Simulation summary

DFT (PBEsol) predicts that Ir2Sb in Fm-3m has an elastic constant C44 of 63.71 GPa, a Drude ħω_p (rms average over x, y and z) of 6.803 eV, a direction-averaged resistivity scaling figure of merit (ρ0λ) of 10.55 10⁻¹⁶ Ω m², an isotropic Poisson ratio (VRH) of 0.359, a longitudinal wave velocity of the polycrystalline aggregate of 4.476 km/s and a speed of sound (shear waves, polycrystal) of 2.101 km/s.

r2SCAN meta-GGA gives MAX-phase Ti2CGe (+3% biaxial strain parallel to (0001)) a mean atomic volume of 13.9 Å³ per atom.